First-principles data

| compound | case | method | remark | result |
|---|---|---|---|---|
| fcc Cu(111) / Al3W-terminated P6322 Al5W(10-10) junction | listed from the bottom up, matched at 8:1 surface cells, strained by up to 1.9%, each crystal's close-packed rows turned from the last one's by 8° | PBEsol + spin-orbit coupling + Landauer transport | the same calculation in r2SCAN missed its lab check on sharp joins of pure metals; an idealized interface | RA product 2.93 fΩ m²; mean electron reflectance for upward incidence from the lower Cu 81.9 %; mean electron reflection probability for incidence from the upper Al<sub>5</sub>W 36.4 %; G/A (Landauer) 0.2021 ×10¹⁵ S/m² |
| hcp Re (10-15)[1-210] symmetric tilt boundary | - | r²SCAN + Landauer transport | this method missed its lab check; may depend on the cell's size; may not be converged | RA product 1.13 fΩ m²; electron reflection coefficient R (mean) 62.2 %; G/A (Landauer) 0.5489 ×10¹⁵ S/m² |
| Σ27 (552)[1-10] symmetric tilt grain boundary in CsCl-type IrAl | - | PBEsol + Landauer transport | the same calculation in r2SCAN missed its lab check on pure metals' clean boundaries; a lower structure may exist; may not be converged | RA product 11.1 fΩ m²; electron reflection coefficient R (mean) 78.3 %; G/A (Landauer) 0.07053 ×10¹⁵ S/m² |
| body-centred cubic Mo(110) / F / body-centred cubic Mo(110) stack with F at 12.5 × 10¹⁴ cm⁻² | listed from the bottom up, close-packed rows parallel | r²SCAN + Landauer transport | this method missed its lab check on sharp joins of pure metals; an idealized interface; a lower structure may exist | RA product 1.35 fΩ m²; electron reflection coefficient R (mean) 60.9 %; G/A (Landauer) 0.4525 ×10¹⁵ S/m² |